Simulation summary

compound	system	method	instantaneous restoring force experienced by the Al(OH) moiety at time 53.32 fs [eV/Å]	instantaneous restoring force experienced by the Al(OH) moiety at time 65.32 fs [eV/Å]	instantaneous restoring force experienced by the Al(OH) moiety at time 80.32 fs [eV/Å]	instantaneous restoring force experienced by the Al(OH) moiety at time 95.32 fs [eV/Å]
hydroxylated α-Al2O3(1-102), with 4.1 terminal OH and 4.1 bridging OH per nm²	recoil ejection of Al(OH) from the surface, kick along the outward normal to the group Al(OH) as a whole, which has 5 Al-O bonds to the surface and whose Al lies 2.26 Å below the highest atom, 1.22 nm² cell at 0 K, one trajectory after a recoil of 20.88 eV	r2SCAN molecular dynamics	2.04	1.65	0.81	0.40